Computed values

PBEsol+DMFT run on ScTaMo4 (space group F-43m) finished: largest lasting magnetic moment of any d shell in the paramagnetic regime = 0.057 μ_B, maximum equal-time d-shell moment = 1.763 μ_B, m*/m_band = 1.067
PBEsol+DMFT run on NiAl₃ intermetallic (space group Cmcm) finished: largest lasting magnetic moment of any d shell in the paramagnetic regime = 0.000 μ_B, maximum equal-time d-shell moment = 0.948 μ_B, m*/m_band = 1.044
PBEsol+DMFT run on LaCoO3 (space group R-3c) (remark: doubtful: the run may have ended in a false, metastable or unconverged electronic or spin state) finished: largest lasting magnetic moment of any d shell in the paramagnetic regime = 0.750 μ_B, maximum equal-time d-shell moment = 1.260 μ_B
PBEsol+DMFT run on TaNiSi (tantalum nickel silicide) (space group F4̄3m) finished: largest lasting magnetic moment of any d shell in the paramagnetic regime = 0.031 μ_B, maximum equal-time d-shell moment = 1.035 μ_B, m*/m_band = 1.056
PBEsol+DMFT run on IrCo2AlGa2 (space group I4mm) finished: largest lasting magnetic moment of any d shell in the paramagnetic regime = 0.237 μ_B, maximum equal-time d-shell moment = 1.360 μ_B, m*/m_band = 1.496
PBEsol+DMFT run on Ti2AgIn (space group P4/mmm) finished: largest lasting magnetic moment of any d shell in the paramagnetic regime = 0.543 μ_B, maximum equal-time d-shell moment = 1.735 μ_B, m*/m_band = 1.562
PBEsol+DMFT run on VRuAs (vanadium ruthenium arsenide) (space group F4̄3m) finished: largest lasting magnetic moment of any d shell in the paramagnetic regime = 0.072 μ_B, maximum equal-time d-shell moment = 1.780 μ_B
PBEsol+DMFT run on CoNiZn2 (space group P4/mmm) finished: largest lasting magnetic moment of any d shell in the paramagnetic regime = 0.272 μ_B, maximum equal-time d-shell moment = 1.355 μ_B, m*/m_band = 1.599
PBEsol+DMFT run on V₂AlC MAX phase, uniaxially strained by +4.5% along [11̄00] finished: largest lasting magnetic moment of any d shell in the paramagnetic regime = 0.151 μ_B, maximum equal-time d-shell moment = 1.798 μ_B, m*/m_band = 1.223
PBEsol+DMFT run on L12 Fe3Ga (space group Pm-3m), +1% biaxial strain in the (001) plane finished: largest lasting magnetic moment of any d shell in the paramagnetic regime = 1.880 μ_B, maximum equal-time d-shell moment = 2.371 μ_B
PBEsol+DMFT run on Zr₄TiAg intermetallic (space group P4/mmm) finished: largest lasting magnetic moment of any d shell in the paramagnetic regime = 0.290 μ_B, maximum equal-time d-shell moment = 1.677 μ_B, m*/m_band = 1.072
PBEsol+DMFT run on TiZr₂Mo intermetallic (space group Fm3̄m) finished: largest lasting magnetic moment of any d shell in the paramagnetic regime = 0.593 μ_B, maximum equal-time d-shell moment = 1.793 μ_B, m*/m_band = 1.247
PBEsol+DMFT run on Mg3Sc2Ru (space group P4/mmm) finished: largest lasting magnetic moment of any d shell in the paramagnetic regime = 0.000 μ_B, maximum equal-time d-shell moment = 1.438 μ_B, m*/m_band = 1.021
PBEsol+DMFT run on BaSrHfNbO₆ (space group F4̄3m) finished: largest lasting magnetic moment of any d shell in the paramagnetic regime = 0.370 μ_B, maximum equal-time d-shell moment = 1.479 μ_B, m*/m_band = 1.395
PBEsol+DMFT run on Ni4Ag (space group C2/m) finished: largest lasting magnetic moment of any d shell in the paramagnetic regime = 0.373 μ_B, maximum equal-time d-shell moment = 1.045 μ_B, m*/m_band = 2.588
PBEsol+DMFT run on NiMoO₃ (nickel molybdenum oxide) (space group R3̄), +2% equibiaxial strain in (0001) finished: largest lasting magnetic moment of any d shell in the paramagnetic regime = 1.765 μ_B, maximum equal-time d-shell moment = 1.857 μ_B
PBEsol+DMFT run on GdCuMnGe2 (space group I-4m2), -2.4% biaxial strain in the (100) plane finished: largest lasting magnetic moment of any d shell in the paramagnetic regime = 2.823 μ_B, maximum equal-time d-shell moment = 3.133 μ_B
PBEsol+DMFT run on CuC₂N₂S₂ (space group C2/m) finished: largest lasting magnetic moment of any d shell in the paramagnetic regime = 0.047 μ_B, maximum equal-time d-shell moment = 0.363 μ_B, m*/m_band = 1.007
PBEsol+DMFT run on Sr₄NiPtCu₂P₄ (space group Imm2) finished: largest lasting magnetic moment of any d shell in the paramagnetic regime = 0.077 μ_B, maximum equal-time d-shell moment = 0.925 μ_B, m*/m_band = 1.128
PBEsol+DMFT run on WVN (tungsten vanadium nitride) (space group C2/m) finished: largest lasting magnetic moment of any d shell in the paramagnetic regime = 0.206 μ_B, maximum equal-time d-shell moment = 1.798 μ_B, m*/m_band = 1.224
PBEsol+DMFT run on Ti₂V₄CN₅ (space group P3m1) finished: largest lasting magnetic moment of any d shell in the paramagnetic regime = 0.227 μ_B, maximum equal-time d-shell moment = 1.731 μ_B, m*/m_band = 1.264
PBEsol+DMFT run on TiPt₃ intermetallic (space group I4/mmm) finished: largest lasting magnetic moment of any d shell in the paramagnetic regime = 0.009 μ_B, maximum equal-time d-shell moment = 1.550 μ_B, m*/m_band = 1.034
PBEsol+DMFT run on ordered NbGa₀.₅Al₁.₅ (space group R3̄m) finished: largest lasting magnetic moment of any d shell in the paramagnetic regime = 0.133 μ_B, maximum equal-time d-shell moment = 1.753 μ_B, m*/m_band = 1.099
PBEsol+DMFT run on NiCo2Pd (space group P4mm) finished: largest lasting magnetic moment of any d shell in the paramagnetic regime = 1.169 μ_B, maximum equal-time d-shell moment = 1.740 μ_B, m*/m_band = 2.852
PBEsol+DMFT run on Ni₄Au intermetallic (space group R3̄m), P = 2 GPa finished: largest lasting magnetic moment of any d shell in the paramagnetic regime = 0.398 μ_B, maximum equal-time d-shell moment = 1.042 μ_B, m*/m_band = 2.683
PBEsol+DMFT run on Mg3Sc4Ru (space group P4/mmm) finished: largest lasting magnetic moment of any d shell in the paramagnetic regime = 0.000 μ_B, maximum equal-time d-shell moment = 1.438 μ_B, m*/m_band = 1.004
PBEsol+DMFT run on Zr₃Ti₂Cu intermetallic (space group P4/mmm) finished: largest lasting magnetic moment of any d shell in the paramagnetic regime = 0.177 μ_B, maximum equal-time d-shell moment = 1.655 μ_B, m*/m_band = 1.091
PBEsol+DMFT run on FeN₄ (iron nitride) (space group P1̄) finished: largest lasting magnetic moment of any d shell in the paramagnetic regime = 0.253 μ_B, maximum equal-time d-shell moment = 1.331 μ_B, m*/m_band = 1.424
PBEsol+DMFT run on 3R-MoS2 (space group R3m) finished: largest lasting magnetic moment of any d shell in the paramagnetic regime = 0.028 μ_B, maximum equal-time d-shell moment = 1.724 μ_B
PBEsol+DMFT run on Fe2Co3Ge (space group P-3m1), -2% uniaxial strain along [0001] finished: largest lasting magnetic moment of any d shell in the paramagnetic regime = 2.558 μ_B, maximum equal-time d-shell moment = 2.765 μ_B
PBEsol+DMFT run on Fe₂Mn₃Ni intermetallic (space group C2/m) (remark: not the ground state) finished: largest lasting magnetic moment of any d shell in the paramagnetic regime = 1.040 μ_B, maximum equal-time d-shell moment = 2.286 μ_B, m*/m_band = 2.086
PBEsol+DMFT run on LT-TiPtGe, P = 5 GPa finished: largest lasting magnetic moment of any d shell in the paramagnetic regime = 0.015 μ_B, maximum equal-time d-shell moment = 1.573 μ_B